Crystal  Symmetry  Functional  Remark  CBM effective mass [m0]
GaAg2BTeSe3  P1  r2SCAN meta-GGA  -  0.13
Al2NP  Pmn2_1  DFT-LDA  doubtful: the gap is so narrow that the bands may be inverted  0.24
InNa5O4  P2/m  r2SCAN meta-GGA  -  0.30
In2Cd2Zn3S8  F222  DFT (PBEsol)  -  0.16
Ba3SrMg2S6  Cm  r2SCAN meta-GGA  -  0.47
HfCs2Se3  Cmcm  TASK  doubtful  0.68
W2Mo2SeS7  P1  HSE06+D3(BJ)  -  0.53
CaMg2PAs  P3m1  DFT (PBEsol)  -  0.38
MoMg3P4  Pmn2_1  mBJ  -  1.08
AgSrSCl  P4/nmm  r2SCAN meta-GGA  -  0.32
PbSnCs4Sb4  I222  rev-vdW-DF2  doubtful: the gap is so narrow that the bands may be inverted  2.01
AgAsCO  P2_1/m  r2SCAN+D3(BJ)  -  0.60
LiZn2GaS4  I-42m  DFT-LDA  -  0.22
YNaPoTe  R-3m  DFT (PBEsol)  -  0.43
CsAcSe2  P63/mmc  MVS  -  0.56
LaY2LuO6  P3m1  SCAN+rVV10  doubtful  1.05
WMoNaCs3O8  P3m1  MGGAC  doubtful  7.01
Zn4STe3  I-42m  PBEsol+D3  -  0.11
Zn4CdS2Se3  R3m  r2SCAN+D3(BJ)-ATM  -  0.14
GaAgSiSe4  I-4  MS1  -  0.22
TaAl3O7  C222_1  HSE06 hybrid DFT  -  0.87
BiYLi2Te4  P2/m  DFT (PBEsol)  doubtful  0.26
BeO2  Pa-3  r2SCAN meta-GGA  -  1.74
CAsO3  R-3m  MS-B86bl  -  0.31
RbScGeBr6  P312  r2SCAN meta-GGA  doubtful  9.23
TeSO6  R-3  TASK  -  0.63
AlSc2Rb3Sb3H3  R3  r2SCAN+D3(BJ)-ATM  doubtful  1.21
Ga2Ge2O7  Fd-3m  DFT (PBEsol)  -  0.19
TeSeO6  Pnn2  r2SCAN+D3(BJ)  -  0.43
Al4GaN5  I-4  PBEsol+D3(BJ)  doubtful  0.37
BeCaSbH  P3m1  DFT-LDA  -  0.54
Au3Na2KP2  R-3m  AM05  -  0.24